DFT results

KNa2H2F in Amm2
functional: HSE06 hybrid DFT
remark: doubtful: it includes the strain energy of another functional's geometry
enthalpy of mixing ΔH_mix from the I4/mmm end members K3H2F and Na3H2F: 44.53 meV atom⁻¹